Simulation summary

Formula, Space group, System, Functional, Remark, Result, measured
Ag2SnTe2S, Cc, -, r²SCAN, -, formation energy per atom -0.20 eV/atom, -
LaYO2(O2), Cm, -, HSE06, -, calculated Eg^dir 5.55 eV; calculated Eg^SOC 5.41 eV; density 5.75 g cm⁻³; energy above the convex hull of competing phases 43 meV per atom, -
BaSn(AsO4)2, C2/m, -, "HSE06 with spin-orbit coupling where it matters, over all directions", -, electron band mass 0.47 m_0, -
Cu16Fe7PdSn8Se32, I-42m, -, r²SCAN, -, mean atomic volume 23.0 A^3/atom, -
YMn6Sn6, P6/mmm, -, r²SCAN, -, density 7.28 g cm⁻³; energy above the convex hull of competing phases 3 meV per atom; cohesive energy Ec 3.48 eV/atom; DOS at EF 0.58 per eV per atom, -
Zr5CrSb2, I4/mcm, -, r²SCAN, -, density 7.21 g cm⁻³; energy above the convex hull of competing phases 33 meV per atom; cohesive energy Ec 5.16 eV/atom; DOS at EF 0.75 per eV per atom, -
Ca16PtSi7O32, Cm, -, r²SCAN, -, density 3.30 g cm⁻³; cohesive energy Ec 6.04 eV/atom, -
Ag2SiS3, Cmc21, -, r2SCAN+rVV10, -, density 4.51 g cm⁻³; energy above the convex hull of competing phases 16 meV per atom; cohesive energy Ec 3.85 eV/atom, "Ag2SiS3 (monoclinic, P21/c): density = 4.3988 g/cm³ (calculated from X-ray cell)"
Th3Ga2, P4/mbm, (201) surface, r²SCAN, -, electron work function 3.54 eV, -
Ba2S3, I41md, -, r²SCAN, -, magnetization M 0.00 Bohr magnetons per atom, -
Ca8La8Mn7Fe8GeO48, P1, -, r2SCAN+U, -, bulk modulus 186 GPa, -
Zn2BeO3, Cmc2_1, (100)-oriented surface, r2SCAN+rVV10, from the mean of two faces 0.3 eV apart; about 0.6 eV less on a face of like energy, ionisation energy I at the semilocal level 6.80 eV; semi-local DFT electron affinity (EA) 4.15 eV, -